Simulation summary

compound & symmetry & case & method & remark & result \\
\hline
Ca1 O6 Sc2 Zr1 & R$\bar{3}$ & - & r2SCAN+rVV10 & - & energy of formation -3.7 eV per atom \\
Ta2O5 & C2/m & -1% biaxial strain in the (100) plane & SevenNet-0 (machine-learned potential) & doubtful: it relaxed to a cell whose proportions differ from the given one's by over 8% & energy relative to the unstrained cell 1.304 meV/atom; mean in-plane stress, positive in tension -1.107 GPa \\
Y3AgAl3Si2 & P-62m & - & PET-OMat-S (machine-learned potential) & - & energy of formation -0.6 eV per atom \\
Bi1 Lu1 O6 Sr2 & Fm$\bar{3}$m & - & PBEsol & doubtful: the cell is unstable against strain in DFT & elastic constant C11 278.2 GPa; elastic constant C12 61.49 GPa; elastic constant C44 -34.92 GPa \\